Within r2SCAN+rVV10, Mo-site B in alpha-MoO₃ is found to have a Bader charge on B for defect charge state q = +2 of 2.44 e, a Bader charge on B for defect charge state q = +1 of 2.43 e, a Bader charge on B for defect charge state q = 0 of 2.43 e, a Bader charge on B for defect charge state q = -1 of 2.42 e and a Bader charge on B for defect charge state q = -3 of 2.34 e.
Within HSE06 on r2SCAN geometries, a hydroxyl's H at interstitial H (charge +1) in amorphous In-Ga-Zn-O (In:Ga:Zn = 4:1:1) (remark: such values missed their lab check, which had only other elements; a learned potential made the glass; some sites aren't minima in HSE06; some sites include a lasting rearrangement of the glass) is found to have a mean abs(C_Q) for ²H over 30 sites of 0.233 MHz, a lower end of the range of ²H C_Q magnitudes at 30 sites of 0.138 MHz, an upper end of the range of ²H C_Q magnitudes at 30 sites of 0.311 MHz, a 1σ variation over 30 sites in the unsigned ²H NMR quadrupolar coupling C_Q of 0.047 MHz, a ⟨abs(C_Q)⟩ of ²H over 4 sites whose O is bonded to 2 In of 0.229 MHz and a mean abs(C_Q) for ²H over the 4 sites whose O is coordinated to 2 In + 1 Ga of 0.236 MHz.